Calculated properties

At the LAK on r2SCAN geometries level, an O atom (bonded to 2 Ga and 1 Zn; to 2 Ga and 2 Zn without the defect; 3.70 Å from the defect) at an O vacancy (charge 0; the missing O was bonded to 1 In, 1 Ga and 2 Zn; nearest metals Zn at 1.5 Å, Ga at 2.0 Å, Zn at 2.3 Å, In at 2.9 Å and Ga at 3.3 Å) in amorphous form of InGaZnO$_4$ (remark: such values missed their lab check; a learned potential made the glass) shows a ¹⁷O QCC (C_Q) of 2.32 MHz.